formula  symmetry  method  volume [A^3/atom]
Y2MnPd4As3  P-4m2  SevenNet-l3i5 (machine-learned potential)  18.8